Computed values

- CaAg2Ga3 in P6/mmm: r²SCAN colour CIELAB (L*) 79, colour CIELAB (a*) 8, colour CIELAB (b*) -4, colour CIELAB (C*) 9
- HfZr$_2$C$_2$ in No. 15: r²SCAN shear modulus 116 GPa, Young's modulus 284 GPa, Poisson ratio 0.22, density 8.26 g/cm³, hydrostatic bulk modulus 169 GPa, universal anisotropy index 0.23
- Y$_2$IrPtGa$_4$ in No. 38: r²SCAN mean Bader basin volume (Y) 15.0 Å³, mean Bader basin volume (Ir) 24.7 Å³, mean Bader basin volume (Pt) 24.5 Å³, mean Bader basin volume (Ga) 16.8 Å³
- palladium (Pd) in No. 166: r²SCAN interband ε2 (3 eV) 10, interband ε2 (5 eV) 5.3